1. KLiWO₄ in #9: r²SCAN cohesive energy with SOC 5.45 eV atom⁻¹
2. C₃₀H₁₈N₁₀PtS₆ in #2: r2SCAN+rVV10 cohesive energy with SOC 5.23 eV atom⁻¹
3. TaP₄S₆Cl₅ in #2: r2SCAN+rVV10 cohesive energy with SOC 3.67 eV atom⁻¹
4. RuTa₂O₇F in #65: r²SCAN cohesive energy with SOC 6.30 eV atom⁻¹
5. LaTaON2 in P21/c: r²SCAN cohesive energy with SOC 6.99 eV atom⁻¹
6. Hf₂ON₂ in #1: r²SCAN cohesive energy with SOC 7.36 eV atom⁻¹
7. CaWO₄ in #141: r²SCAN cohesive energy with SOC 6.32 eV atom⁻¹
8. K₃Sc₃HfS₈ in #166: r²SCAN cohesive energy with SOC 4.95 eV atom⁻¹
9. CuRuTaO₆ in #102: r²SCAN cohesive energy with SOC 5.58 eV atom⁻¹
10. CaRhIrO₆ in #163: r²SCAN cohesive energy with SOC 4.82 eV atom⁻¹
11. Rb₂PtC₂ in #164: r²SCAN cohesive energy with SOC 4.51 eV atom⁻¹
12. PtOCl₃ in #13: r2SCAN+rVV10 cohesive energy with SOC 2.93 eV atom⁻¹
13. C₆H₈Cl₄N₄Pt in #15: r2SCAN+rVV10 cohesive energy with SOC 4.41 eV atom⁻¹
14. YTaS₄ in #15: r2SCAN+rVV10 cohesive energy with SOC 5.61 eV atom⁻¹
15. C₃₂H₃₄Cl₄O₆W₂ in #2: r2SCAN+rVV10 cohesive energy with SOC 4.85 eV atom⁻¹
16. Li₅PtO₄ in #2: r²SCAN cohesive energy with SOC 4.09 eV atom⁻¹